Simulation summary

zinc-blende gallium(III) antimonide (F-43m, cubic), Cd_Ga defect, site fraction 1/16 by GGA-PBE -> lattice constant a 6.228 Å, mean distance from the doped site to its 4 nearest neighbours 2.782 Å, change in volume per atom 0.798 %
rock-salt stannous selenide (001) (Fm-3m, cubic), 12.1 Å thin film by r²SCAN (remark: doubtful: it includes the strain energy of another functional's geometry) -> surface energy 0.11 J/m²
hexagonal HfSiC2 (P6_3mc, hexagonal), Al_Si defect, biaxially strained by +0.8% in the ordered crystal's own (0001) plane, 1 out of 8 by PET-OMAD-S (machine-learned potential) -> substitution energy 0.59 eV
rhombohedral W3MoTaY (R3m, rhombohedral) by GGA-PBEsol -> density of states within about 0.4 eV of the Fermi level 0.504 states/eV per atom, energy of mixing from YTaW4 and YTaMo4 in the F-43m structure 2.276 meV/atom
orthorhombic Mo4W (010) (Fmmm, orthorhombic), 6.7 Å thin film by GGA-PBE (remark: doubtful: it includes the strain energy of another functional's geometry) -> surface energy 2.96 J/m²
monoclinic SnTiSe4 (P2/m, monoclinic), two-dimensional crystal, 1-layer by DFT-LDA (remark: doubtful: it includes the strain energy of another functional's geometry) -> cleavage energy 0.24 J/m²
Sb2Te3 (Pnma), neutral Te vacancy (site 3 of 3), 40-atom cell by PBE+D3(BJ) -> mean outward shift of the defect site's first shell of neighbours -0.101 Å, largest shift of a host atom 0.248 Å
monoclinic Sb4SSe2Te3 (Cm, monoclinic), two-dimensional crystal, 1-layer by PBE+D3(BJ) -> formation energy -0.14 eV per atom